Computed values

Q: What does LDA give for Be-alloyed rock-salt MgO containing 1 Be in place of Mg per 16 formula units ((111) film at +1% biaxial strain, space group Cm, pseudocubic axes a ≤ b ≤ c) (remark: not checked against measurements; includes local shifts around the defects)?
A: The mean polar off-centring of magnesium along the a axis is 0.017 Å, the average b-axis polar displacement of magnesium atoms is 0.017 Å, the mean polar displacement Δ_Mg along c is 0.017 Å and the point-charge polarization with formal ionic charges is 11.3 μC/cm2.

Task: estimate the LDA result for Be-alloyed rock-salt MgO containing 4 Be in place of Mg per 16 formula units (one quasi-random cell, (111) film at +2% biaxial strain, space group P1, pseudocubic axes a ≤ b ≤ c) (remark: not checked against measurements; for one orientation of the dopants; includes local shifts around the defects).
Answer: mean polar off-centring of magnesium along the a axis 0.048 Å, average b-axis polar displacement of magnesium atoms 0.054 Å, mean polar displacement Δ_Mg along c 0.072 Å and point-charge polarization with formal ionic charges 52.8 μC/cm2